DFT results

| formula | space group | theory | effective DOS N_v (T = 300 K) [per cm³] | energy offset ΔE to the next same-spin valence band [eV] | magnitude of the VBM offset between spin channels [eV] |
|---|---|---|---|---|---|
| CuC₆H₈O₄·2H₂O | P-1 | r²SCAN+rVV10 | 9.6e+19 | 0.80 | 0.37 |